Simulation summary

tetragonal O6 Tc2 W1 (space group P42/mnm), spin-restricted | r2SCAN+U | bulk modulus B: 294 GPa
monoclinic Cs5 Ge2 S6 Te1 (space group P21/c) | r²SCAN | bulk modulus B: 14 GPa
rock salt scandium arsenide | r2SCAN+rVV10 | bulk modulus B: 94 GPa
tetragonal C1 Nb1 Ni1 (space group P4/nmm) | PBEsol | bulk modulus B: 247 GPa
tetragonal Be1 Co2 (space group I4/mmm) | r²SCAN | bulk modulus B: 192 GPa
cubic Fe3 Ga4 Ge3 (space group Im-3m) | r²SCAN | bulk modulus B: 100 GPa
hexagonal Cu5 Fe1 Ga2 O13 Rh4 (space group P-6m2) | r2SCAN+U | bulk modulus B: 183 GPa
orthorhombic rhodium vanadate (RhVO4) (space group Cmmm) | r²SCAN | bulk modulus B: 263 GPa
orthorhombic Al1 As2 In1 (space group Pna21) | r2SCAN+rVV10 | bulk modulus B: 69 GPa
rhombohedral Al1 H6 K1 Li1 Rb1 (space group R-3m) | r²SCAN | bulk modulus B: 27 GPa
trigonal As4 Si1 Te7 (space group P-3m1) | r2SCAN+rVV10 | bulk modulus B: 38 GPa
Ti3B4C (space group P63/mmc) | r²SCAN | bulk modulus B: 257 GPa
TiNb3Se6 (space group P6322) | r2SCAN+rVV10 | bulk modulus B: 86 GPa
cubic Al1 Be4 Fe1 (space group F-43m) | r²SCAN | bulk modulus B: 138 GPa
hexagonal Cs1 Fe2 O4 (space group P6322) | r2SCAN+U | bulk modulus B: 45 GPa
tetragonal Cd1 Ge2 Sn1 Te4 (space group P4/mmm) | r2SCAN+rVV10 | bulk modulus B: 54 GPa